DFT results

Q: What does DFT-PBE give for monoclinic YIn$_{3}$Al$_{2}$N$_{6}$ in Cm (cell parameters taken from YSc$_{3}$Al$_{2}$N$_{6}$)?
A: The average nearest-neighbour interatomic distance is 2.044 angstrom and the avg. NN distance at the In site (6 neighbors) is 2.287 angstrom.

Q: What does DFT-PBE give for orthorhombic AgCuAu$_{2}$Sn$_{2}$ in Immm (+2% (010) biaxial strain, out-of-plane dimension fixed)?
A: The average nearest-neighbour interatomic distance is 2.822 angstrom, the shortest Sn–X distance (X in the first shell) is 2.846 angstrom and the maximum first-shell Sn–neighbour separation r$_{max}$ is 3.156 angstrom.

Q: What does PBE+D3(BJ) give for Re₂Se₃Te in P3m1, #156 (on the lattice of W2Se3Te)?
A: The average nearest-neighbour interatomic distance is 2.555 angstrom and the avg. NN distance at the Re site (6 neighbors) is 2.577 angstrom.

Task: estimate the DFT-PBE result for rhombohedral ordered In$_{0.5}$Al$_{1.5}$O$_{3}$ in R3 (cell parameters taken from GaAl$_{3}$O$_{6}$).
Answer: average nearest-neighbour interatomic distance 1.869 angstrom and avg. NN distance at the In site (6 neighbors) 2.154 angstrom

Task: estimate the DFT-PBE result for monoclinic InGa$_{5}$P$_{6}$ in Cm (shear strain of +3.6% between the [100] and [001] directions).
Answer: average nearest-neighbour interatomic distance 2.394 angstrom, shortest In–X distance (X in the first shell) 2.509 angstrom and maximum first-shell In–neighbour separation r$_{max}$ 2.555 angstrom

Task: estimate the DFT-PBE result for hexagonal LaAuIn in P$\bar{6}$2m (cell parameters taken from GdAuIn).
Answer: average nearest-neighbour interatomic distance 2.955 angstrom and avg. NN distance at the La site (11 neighbors) 3.287 angstrom

Task: estimate the DFT (LDA) result for a 2D form of WReS$_{4}$.
Answer: average nearest-neighbour interatomic distance 2.377 angstrom, separation of the outermost nuclei along the surface normal 3.291 angstrom, a 3.080 angstrom, lattice parameter b 5.435 angstrom and avg. NN distance at the W site (6 neighbors) 2.402 angstrom

Task: estimate the DFT-PBEsol result for hexagonal TiWCS in P$\bar{6}$m2 (cell parameters taken from TiWNS).
Answer: average nearest-neighbour interatomic distance 2.219 angstrom and avg. NN distance at the C site (6 neighbors) 2.121 angstrom

Q: What does DFT-PBE give for Sc3GaN4 in P4/mmm (on the lattice of Sc3InN4)?
A: The average nearest-neighbour interatomic distance is 2.250 angstrom and the avg. NN distance at the Ga site (6 neighbors) is 2.270 angstrom.

Q: What does DFT-PBE give for a 2D form of SnSSe (in-plane ε$_{xx}$ = ε$_{yy}$ = +1.5%)?
A: The average nearest-neighbour interatomic distance is 2.674 angstrom, the separation of the outermost nuclei along the surface normal is 3.036 angstrom, the shortest Sn–X distance (X in the first shell) is 2.644 angstrom and the maximum first-shell Sn–neighbour separation r$_{max}$ is 2.733 angstrom.

Task: estimate the DFT-PBEsol result for CsCl-type LiAu (remark: doubtful).
Answer: average nearest-neighbour interatomic distance 2.649 angstrom and avg. NN distance at the Li site (8 neighbors) 2.649 angstrom

Q: What does DFT-PBE give for GeSi5C6 in P3m1 (on the lattice of SnSi5C6)?
A: The average nearest-neighbour interatomic distance is 1.938 angstrom and the avg. NN distance at the Ge site (4 neighbors) is 1.994 angstrom.

Q: What does PBE+D3(BJ) give for Bi2Te3-type In2Te3 in R-3m (on the lattice of Sb2Te3)?
A: The average nearest-neighbour interatomic distance is 2.960 angstrom and the avg. NN distance at the In site (6 neighbors) is 3.037 angstrom.

Q: What does DFT-PBEsol give for orthorhombic BaSnSTe in Pmm2 (cell parameters taken from BaNiSTe)?
A: The average nearest-neighbour interatomic distance is 2.648 angstrom and the avg. NN distance at the Sn site (5 neighbors) is 2.673 angstrom.

Task: estimate the DFT-PBEsol result for a 2D form of BiSb$_{5}$Se$_{3}$Te$_{6}$ (ε$_{xx}$ = +1.5%, other strain components zero, x ∥ shortest lattice vector).
Answer: average nearest-neighbour interatomic distance 2.974 angstrom, separation of the outermost nuclei along the surface normal 7.050 angstrom, shortest Se–X distance (X in the first shell) 2.991 angstrom and maximum first-shell Se–neighbour separation r$_{max}$ 3.047 angstrom

Task: estimate the DFT-PBE result for ScBiGa2O6 in R3 (on the lattice of YBiGa2O6).
Answer: average nearest-neighbour interatomic distance 2.038 angstrom and avg. NN distance at the Sc site (6 neighbors) 2.179 angstrom

Q: What does DFT-PBE give for tetragonal Ba$_{2}$TiTaO$_{6}$ in P4/mmm (shear strain of +3.38% between the [100] and [001] directions)?
A: The average nearest-neighbour interatomic distance is 2.175 angstrom, the shortest Ta–X distance (X in the first shell) is 2.015 angstrom and the maximum first-shell Ta–neighbour separation r$_{max}$ is 2.037 angstrom.

Q: What does DFT-PBE give for Sb2S2Te in I41md (on the lattice of Ga2S2Te)?
A: The average nearest-neighbour interatomic distance is 2.712 angstrom and the avg. NN distance at the Sb site (4 neighbors) is 2.775 angstrom.

Q: What does DFT-PBE give for a 2D form of ordered Ge$_{0.5}$Sn$_{0.5}$I$_{2}$ (in-plane ε$_{xx}$ = ε$_{yy}$ = -1.5%)?
A: The average nearest-neighbour interatomic distance is 3.069 angstrom, the separation of the outermost nuclei along the surface normal is 3.725 angstrom, the shortest Ge–X distance (X in the first shell) is 3.044 angstrom and the maximum first-shell Ge–neighbour separation r$_{max}$ is 3.046 angstrom.

Task: estimate the DFT-r2SCAN result for hexagonal Lu$_{4}$AsPSe$_{3}$ in P$\bar{6}$m2 (cell parameters taken from Y$_{4}$AsPSe$_{3}$).
Answer: average nearest-neighbour interatomic distance 2.812 angstrom and avg. NN distance at the Lu site (6 neighbors) 2.944 angstrom

Task: estimate the rev-vdW-DF2 result for trigonal ordered W$_{0.5}$Mo$_{0.5}$SeTe in P3m1 (+1.6% strain along [1$\bar{1}$00], no Poisson relaxation).
Answer: average nearest-neighbour interatomic distance 2.616 angstrom, shortest Mo–X distance (X in the first shell) 2.558 angstrom and maximum first-shell Mo–neighbour separation r$_{max}$ 2.733 angstrom

Task: estimate the DFT-PBEsol result for monoclinic ordered Hf$_{0.25}$Ti$_{0.75}$O$_{2}$ in Cm (shear strain of +3.6% between the [001] and [010] directions).
Answer: average nearest-neighbour interatomic distance 1.866 angstrom, shortest Ti–X distance (X in the first shell) 1.761 angstrom and maximum first-shell Ti–neighbour separation r$_{max}$ 2.178 angstrom

Task: estimate the DFT-PBE result for monoclinic Si$_{4}$C$_{3}$Ge in Cm (shear strain of +3.6% between the [100] and [010] directions).
Answer: average nearest-neighbour interatomic distance 1.967 angstrom, shortest Ge–X distance (X in the first shell) 2.247 angstrom and maximum first-shell Ge–neighbour separation r$_{max}$ 2.264 angstrom

Task: estimate the DFT-PBEsol result for NbNi3 in Pmmn (+1.5% biaxial strain in the (001) plane, other dimensions held).
Answer: average nearest-neighbour interatomic distance 2.516 angstrom, shortest Ni–X distance (X in the first shell) 2.503 angstrom and maximum first-shell Ni–neighbour separation r$_{max}$ 2.670 angstrom